r²SCAN+rVV10 gives the reaction SiMe3(NMe2) → SiMe3* + NMe2* (SiMe3(NMe2) = (dimethylamino)trimethylsilane) on clean copper (100) surface (lateral cell area: 1.01 nm²) (remark: not checked against measurements) an energy change of reaction from isolated reactants to adsorbed products of -0.81 eV.